DFT results

At the ωB97M-V//r2SCAN+rVV10 level, the reaction Hf* + 2 GaCl3(g) → [2 Ga in Hf's place, with 2 Cl adsorbed]* + HfCl4(g) at a top Hf atom (originally bonded to 6 O) on bare m-HfO2(-111) surface (1.31 nm² supercell) (remark: not checked against measurements) shows a conversion-step reaction energy (negative = exothermic) of -0.76 eV.
At the HSE06 hybrid DFT level, model 2 of the a-SiO2/a-InGaZnO4 interface with a nearby O vacancy and added Cl (within non-crystalline SiO2, 5.7 Å from interface no. 1) (remark: one site in one model; shallow levels aren't counted) shows a most stable charge state over the full EF range of the a-InGaZnO4 bandgap of 1 e.
According to PBE0-D3(BJ)//ωB97X-D3(BJ), the gas-phase dissociative ionization e⁻ + MoCl5(NMe3) → MoCl4(NMe3) + Cl⁺ + 2 e⁻ (remark: not checked against measurements) has a thermodynamic threshold energy at 0 K of 14.55 eV.
At the r2SCAN meta-GGA level, Cl on Al's site in Ru2Al3 (I4/mmm) (the 4e Al site) (remark: not checked against measurements) shows an E_f − E_f,min for Cl sites, Ru-rich limit bounded by zero native defect formation energy of 0.00 eV, an E_f − E_f,min for Cl sites, Al-rich limit bounded by zero native defect formation energy of 0.35 eV and a defect formation energy relative to the lowest-energy Cl site, with chemical potentials halfway between their extremes of 0.00 eV.
According to r2SCAN meta-GGA, the P_Si–Va_Si complex in quartz (SiO2) (P3_221, No. 154) (charge -3, C1 symmetry, atom: the defect's P, with 4 O as neighbours) (remark: further local modes may be missing) has an Einstein frequency along the stiffest axis (all other atoms fixed) of 911 cm-1, a middle principal Einstein frequency of the atom with the rest of the lattice held fixed of 663 cm-1 and a ν̃_E (softest axis, all other atoms fixed) of 645 cm-1.
According to r2SCAN meta-GGA, W on Li's site in ferroelectric LiNbO3 (R3c) (remark: this charge state isn't settled) has a shortest W–O separation, defect charge +3 of 1.85 Å, a tungsten displacement from the lattice site in the +3 charge state of 0.30 Å, a shortest W–O separation, defect charge +2 of 1.96 Å, a tungsten displacement from the lattice site in the +2 charge state of 0.31 Å, a shortest W–O separation, defect charge +1 of 1.96 Å and a tungsten displacement from the lattice site in the +1 charge state of 0.36 Å.
According to HSE06-D3(BJ)//r2SCAN+rVV10, the reaction Si-H* + HfCp(NMe2)3 → Si-Hf(C5H5)(NMe2)2* + HNMe2 (HfCp(NMe2)3 = (cyclopentadienyl)tris(dimethylamido)hafnium) on dimerized Si(100)-(2×1) surface saturated with one H atom per dimer atom (surface cell area 1.18 nm²) (remark: not checked against measurements) has a reaction energy before product desorption, relative to the separated reactants of -0.83 eV, an overall energy change of reaction from isolated reactants to isolated products of -0.47 eV and a desorption energy E_des of the gas-phase product of 0.36 eV.
According to HSE06 on r2SCAN geometries, a Zn atom (bonded to 5 O; to 4 O without the defect; 2.98 Å from the defect) at an O vacancy holding one H (charge +1; as H on metal; the missing O was bonded to 3 In and 1 Zn; nearest metals Zn at 1.6 Å, In at 2.1 Å, In at 2.6 Å, Zn at 3.0 Å and In at 3.0 Å) in amorphous 5:1:3 indium-gallium-zinc oxide (remark: such values missed their lab check; a learned potential made the glass) has a ⁶⁷Zn C_Q of 16.8 MHz.
According to rev-vdW-DF2, a single MoSe2 sheet on a polar monolayer In2S3 substrate of the α-In2Se3 structure type (√3×√3 polar layer rotated 30° and strained to the 2×2 MoSe2 lattice, octahedrally coordinated side toward the overlayer, polarization away from it) (remark: not checked against measurements; rough, as the gap is nearly or fully closed) has an interlayer E_bind of 16.42 meV/Å^2 and an interlayer spacing d (between the facing atomic planes) of 3.310 Å.
According to r2SCAN-D4//ωB97X-D3(BJ), the gas-phase dissociative ionization e⁻ + HfCl(OH)3 → HfCl(OH)2⁺ + OH + 2 e⁻ (remark: not checked against measurements) has a thermodynamic threshold energy at 0 K of 12.48 eV.
According to r2SCAN+rVV10, three-coordinated Si defect (2 × Si, 1 × O neighbors) near the interface of Si(001) with a SiO2/HfO2 stack, SiO2 next to the Si (0.6 Å into the Si from interface 1, the upper (001) face of Si against SiO2, total charge 0, reaction: Si• + H2S → Si-SH + H) (remark: one path at one site in one model; the released atom ends up bonded, not free; not checked against measurements) has an EIS − E(DB⁰) − E(H2S, gas) of 0.38 eV and a final-state energy on the reaction path, measured from the unreacted neutral dangling bond and isolated H2S of -0.68 eV.
At the optB88-vdW//rev-vdW-DF2 level, cyclo[CH(CH(CH3)2)CH2CH2CH(CH3)CH2CH2] adsorbed on Ru(10-15) (remark: the same calculation in rev-vdW-DF2 missed its lab check) shows a binding energy to the surface (negative if bound) of -1.41 eV and an E_f (vs. CH4(g), H2(g)) of 4.82 eV.
At the rev-vdW-DF2 level, the decomposition of surface-bound SiI2N(CH3)2 to surface-bound N(CH3)2 and SiI2 on silicon-terminated C54-TiSi2(111) (remark: this method missed its lab check) shows a transition-state energy relative to the adsorbed reactant of 0.59 eV.
According to r2SCAN+rVV10, a wurtzite ZnO(10-10) slab with 11.9 hydrogen atoms adsorbed per square nanometer of its initially bare face (1.34 nm² supercell) has a highest occupied energy level in the top half of the slab with respect to vacuum of -6.92 eV and a local LUMO energy in the slab's upper half (vacuum level as zero) of -5.21 eV.
According to DFT (PBEsol), w-GaN:Lu with Lu at 16.7% of cation sites ((0001) film, 0% biaxial strain, one Ga40Lu8N48 SQS, single-domain) (remark: not checked against measurements) has an elastic tensor component C11 of 287 GPa, an elastic tensor component C12 of 128 GPa, an elastic tensor component C13 of 110 GPa, an elastic tensor component C33 of 280 GPa and an elastic tensor component C44 of 76 GPa.
At the BEEF-vdW on rescaled rev-vdW-DF2 geometries level, W in place of one Si atom 0.5 Å below the Si-terminated tetragonal MoSi2(112) surface (remark: the same calculation in rev-vdW-DF2 missed its lab check on pure metals; metastable, as a structure with a displaced host atom lies lower) shows a substitution energy E_sub (W on the Si site, elemental solid reference states) of 2.39 eV and an impurity segregation energy, E(this site) − E(same site type 4.4 Å deep) of -0.11 eV.
At the RPBE level, BN (F-43m, No. 216) (pure shear stress on the (111) plane in the [11-2] direction) (remark: the same calculation in r2SCAN missed its lab check; the crystal gives way abruptly) shows an ideal shear strength τ_max (first peak of true stress vs. strain) of 64.5 GPa.
According to PBE0-D3(BJ)//ωB97X-D3(BJ), the pre-reactive complex in the gas-phase insertion reaction of Al(CH3)2Cl with SiH2 to give Al(SiH2Cl)(CH3)2 (2S+1 = 1) (remark: not checked against measurements) has a H − H(separated reactants) at 298 K of -143.8 kJ mol⁻¹.
According to r2SCAN meta-GGA, an O atom (bonded to 1 Ga and 3 Zn at 1.81 to 2.08 Å) in amorphous Ga-Zn mixed oxide with a molar Ga-to-Zn ratio of 1:1 (pristine, quenched model 2) (remark: such values missed their lab check; a learned potential made the glass) has a ¹⁷O quadrupole coupling constant (C_Q) of 3.08 MHz and an asymmetry ηQ of the quadrupole coupling tensor of 0.88.
At the harmonic transition-state theory on r2SCAN+rVV10//rev-vdW-DF2 level, the reaction Ru(tmm)(CO)3* → Ru(CH2C(CH)CH2)(CO)3* + H* on Al-terminated RuAl(100) (tmm: trimethylenemethane) (remark: the same calculation in rev-vdW-DF2 missed its lab check on barriers) shows a lg(k_fwd/s⁻¹) at 200 °C of 0.5, a lg(k_fwd/s⁻¹) at 300 °C of 2.6, a lg(k_fwd/s⁻¹) at 400 °C of 4.2, a base-10 logarithm of the per-site reverse rate constant in s⁻¹ at 300 °C and unit coverages of -8.1 and a log10 of the fraction of gas-phase collisions with the surface that lead to reaction at 300 °C of -2.0.
At the transition-state theory on r2SCAN+rVV10 level, the reaction [C4H9S]* + Ru(tmm)(CO)3 → [C4H9S]Ru(tmm)(CO)2* + CO (Ru(tmm)(CO)3 = tricarbonyl(trimethylenemethane)ruthenium) at a full inhibitor layer of butanethiol (bound by BuSH + OH* → C4H9S* + H2O; 3.8 per nm²), less one molecule per cell, on amorphous-like RuO2 layer on Ru(0001) with 3.8 surface OH per nm² (modelling Ru's native oxide) (surface cell area 1.57 nm², p = 10 Pa) (remark: not checked against measurements; one patch of a glass that a learned potential made; the reference layer relaxed to a lower form; with estimated vibrations) shows an Arrhenius-form activation energy for release of the gaseous product from the surface at 250 °C of 0.26 eV, a log10 of the attempt frequency for desorption of the volatile product in s⁻¹ at 250 °C of 14.6 and a log10 of the first-order rate constant for desorption of the gaseous product in s⁻¹ at 250 °C of 12.1.
According to r2SCAN ΔSCF on r2SCAN+rVV10 geometries, a surface Si atom (bonded to 4 Ni and Si, and to C and Co of the adsorbate; 0.1 Å above the adsorbate-free surface's top heavy atom) beside intact adsorbed CoCp(CO)2 on clean (010) face of orthorhombic NiSi (Pnma, shortest axis b) (coverage = 0.89/nm2) (remark: its lab check passed, but had no case like this; the thin slab distorts; the surface is metastable, as it has a lower form; partly dissociated, with a bond stretched by over 18%; a bond of the surface opens) has a BE(Si 2p3/2) relative to the Fermi edge with single-line experimental calibration of 99.38 eV, a Si 2p3/2 binding energy shift relative to the substrate peak of -0.18 eV, a Si 2p3/2 BE shift from the substrate line (initial-state part only) of -0.18 eV and a Si 2p3/2 core-level shift from the substrate line (final-state part only) of 0.00 eV.
According to r2SCAN+rVV10, the reaction [C2H3O2]* + Ru(cymene)(chd) → [C2H3O2]Ru(cymene)* + chd (Ru(cymene)(chd) = (1,3-cyclohexadiene)(p-cymene)ruthenium) at a full inhibitor layer of acetic acid (bound by AcOH + NH2* → C2H3O2* + NH3; 4.3 per nm²), less one molecule per cell, on amorphous Si3N4 with 4.3 NH2 and 4.3 NH per nm² (1.16 nm² cell) (remark: not checked against measurements; from a constrained structure, not a true saddle; its edge-sharing tetrahedra may be unusually reactive; one patch of a glass that a learned potential made; the slab has a lower form; the true top may be higher) has an energy of the transition state with respect to the separated reactants of 2.26 eV and a reaction barrier from the adsorbed state of 3.33 eV.
At the harmonic transition-state theory on optB88-vdW//rev-vdW-DF2 level, the reaction Al(iPr-amd)I* → AlI* + iPr-amd* on Al/Co-terminated CoAl(110) (iPr-amd: N,N'-diisopropylacetamidinate) (remark: the same calculation in rev-vdW-DF2 missed its lab check on barriers; the program warned about an electronic state; the barrier may be far too high, as the path may not begin at the reactant's lowest pose) shows a base-10 logarithm of the per-site reverse rate constant in s⁻¹ at 300 °C and unit coverages of 9.4.
According to PBEsol + a Boltzmann size-effect model, beta-LiPb (Pm-3m) ((110) top surface, current in that plane and perpendicular to [001], single crystal with fully diffuse surfaces) (remark: not checked against measurements; its bulk resistivity comes from a calculation that missed its lab check; the phonons aren't converged; the lattice has imaginary phonons at 295 K in one or more functionals) has a ρ_film (5 nm, 295 K) of 28.3 μΩ-cm, a ρ_film (10 nm, 295 K) of 19.9 μΩ-cm and a ρ_film (20 nm, 295 K) of 15.9 μΩ-cm.
According to PBE0-D3(BJ)//ωB97X-D3(BJ), the gas-phase ligand exchange Ru(CH3)Cp(CO)2 + Si2H6 → RuHCp(CO)2 + CH3SiH2SiH3 (remark: not checked against measurements; part of the path wasn't followed, so the barrier may be higher) has a 298 K activation enthalpy for the singlet channel measured from the separated-reactant asymptote of 164.3 kJ mol⁻¹.
According to B2GP-PLYP-D3(BJ)//ωB97X-D3(BJ), the gas-phase dissociation Si(tBu)F2 → SiF2 + tBu (remark: not checked against measurements) has a bond cleavage energy at 0 K of 1.43 eV.
According to CCSD(T)//ωB97X-D3(BJ), the gas-phase ion-pair formation e⁻ + In(NHMe) → In⁺ + NHMe⁻ + e⁻ (remark: not checked against measurements) has a thermodynamic threshold energy at 0 K of 8.05 eV.
At the LAK on r2SCAN geometries level, an O atom (bonded to 2 Ga and 1 Zn; 3.77 Å from the defect) at interstitial H (charge +1; as a hydroxyl; nearest metals In at 2.6 Å, In at 2.7 Å, Ga at 3.0 Å, Ga at 3.0 Å and Zn at 3.4 Å) in non-crystalline InGaZnO4 (remark: such values missed their lab check; a learned potential made the glass) shows a ¹⁷O quadrupole coupling constant (C_Q) of 4.19 MHz.
According to PBE0-D3(BJ)/SMD//B3LYP-D4 with 12 explicit outer waters, the reaction [Ag(H2O)4]⁺ + C2H3O2⁻ ⇌ [Ag(C2H3O2)(H2O)2] + 2 H2O in aqueous solution (ligand, in any protonation state: acetate) (remark: the same calculation in ωB97M-V/SMD missed its lab check; the method's mean absolute error on like measurements is 2.2 log units) has a log₁₀ K_bind (25 °C) of 1.3.
According to harmonic transition-state theory on r2SCAN+rVV10//rev-vdW-DF2, the reaction BF* → B* + F* on Ir(211) (remark: the same calculation in rev-vdW-DF2 missed its lab check on barriers; the barrier may be too low, as DFT didn't follow the whole path) has a lg(k_fwd/s⁻¹) at 200 °C of -4.7, a lg(k_fwd/s⁻¹) at 300 °C of -1.7, a lg(k_fwd/s⁻¹) at 400 °C of 0.4 and a base-10 logarithm of the per-site reverse rate constant in s⁻¹ at 300 °C and unit coverages of 5.5.
At the RPBE//r2SCAN+rVV10 level, the reaction Hf(acac)* + 3 F* → HfF3(acac)(g) at the added Hf atom (originally bonded to 6 F) on HfF4(100) with an extra HfF4 formula unit (1.52 nm² supercell) (remark: not checked against measurements) shows an energy required for desorption of the etch product of 0.44 eV.